Calculated properties

Pb2As2O7 [C2/m] / G0W0@r2SCAN (with r2SCAN's spin-orbit coupling added) / calculated least direct gap by G0W0 with spin-orbit coupling 4.29 eV / calculated excess of the least direct gap over the band gap by G0W0 with spin-orbit coupling 0.06 eV
GaIn2Zn3As3Te3 [Pmm2] / G0W0@r2SCAN (with r2SCAN's spin-orbit coupling added) / calculated least direct gap by G0W0 with spin-orbit coupling 1.18 eV / calculated excess of the least direct gap over the band gap by G0W0 with spin-orbit coupling 0.00 eV
RhSiSe [P21/c] / G0W0@r2SCAN (with r2SCAN's spin-orbit coupling added) / calculated least direct gap by G0W0 with spin-orbit coupling 1.28 eV / calculated excess of the least direct gap over the band gap by G0W0 with spin-orbit coupling 0.11 eV
AlYCaO4 [Aem2] / G0W0@r2SCAN (with r2SCAN's spin-orbit coupling added) / calculated least direct gap by G0W0 with spin-orbit coupling 6.54 eV / calculated excess of the least direct gap over the band gap by G0W0 with spin-orbit coupling 0.00 eV
K2PbSnBr2Cl4 [P21/c] / G0W0@r2SCAN (with r2SCAN's spin-orbit coupling added) / calculated least direct gap by G0W0 with spin-orbit coupling 3.17 eV / calculated excess of the least direct gap over the band gap by G0W0 with spin-orbit coupling 0.00 eV
GaIn2ScO6 [R3] / G0W0@r2SCAN (with r2SCAN's spin-orbit coupling added) / calculated least direct gap by G0W0 with spin-orbit coupling 4.46 eV / calculated excess of the least direct gap over the band gap by G0W0 with spin-orbit coupling 0.05 eV
V2LaSrKO8 [R3m] / G0W0@r2SCAN (with r2SCAN's spin-orbit coupling added) / calculated least direct gap by G0W0 with spin-orbit coupling 5.80 eV / calculated excess of the least direct gap over the band gap by G0W0 with spin-orbit coupling 0.24 eV
h-GaTe / G0W0@r2SCAN (with r2SCAN's spin-orbit coupling added) / calculated least direct gap by G0W0 with spin-orbit coupling 1.65 eV / calculated excess of the least direct gap over the band gap by G0W0 with spin-orbit coupling 0.59 eV